Simulation summary

- CaF2-type cobalt disilicide, (111)-oriented surface, 12.3 Å slab: AM05 (remark: doubtful: it includes the strain energy of another functional's geometry) surface energy per unit area 1.79 J m-2
- SrVN2 (P21/c), (010) surface, 11.0 Å film: DFT (PBEsol) surface energy per unit area 1.52 J m-2
- Cs5ClBr4 (I4/m, tetragonal), (100)-oriented surface, 11.3 Å slab: DFT (PBE) (remark: doubtful: it includes the strain energy of another functional's geometry) surface energy per unit area 0.14 J m-2
- TaWO4 (Cmmm, orthorhombic), (010)-oriented surface, 3.6 Å slab: DFT (PBE) surface energy per unit area 1.32 J m-2
- wurtzite boron phosphide, (11-20)-oriented surface, 6.3 Å slab: r2SCAN meta-GGA surface energy per unit area 1.72 J m-2
- Co3NiCu2 (C2/m, monoclinic), (100)-oriented surface, 4.1 Å slab: DFT-LDA surface energy per unit area 2.72 J m-2
- AuScO2 (P6_3/mmc, hexagonal), (10-10)-oriented surface, 13.9 Å slab: DFT-LDA (remark: doubtful: it includes the strain energy of another functional's geometry) surface energy per unit area 0.94 J m-2
- tungsten (Im-3m, cubic), (111)-oriented surface, 10.1 Å slab: AM05 (remark: doubtful: it includes the strain energy of another functional's geometry) surface energy per unit area 3.86 J m-2; vs measured: W (bcc, Im-3m): mean surface energy = 2.8 J/m²